First-principles data

According to HSE06+D3, Mg2Al2S2Se3 (P-3m1) (-3% uniaxial strain along [1-100]) (remark: without LO-TO splitting) has a highest phonon wavenumber at q = 0 (without LO–TO splitting) of 587 1/cm.